amorphous InGaZnO<sub>4</sub>, In atom (bonded to 6 O; 3.39 Å from the defect) at an O vacancy (charge +2; the missing O was bonded to 2 In, 1 Ga and 1 Zn; nearest metals Ga at 2.1 Å, In at 2.4 Å, Zn at 2.6 Å, In at 2.8 Å and Zn at 3.2 Å) by HSE06 on r²SCAN geometries (remark: such values missed their lab check, which had only other elements; a learned potential made the glass; includes a lasting rearrangement of the glass) -> quadrupole coupling C_Q of ¹¹⁵In 245 MHz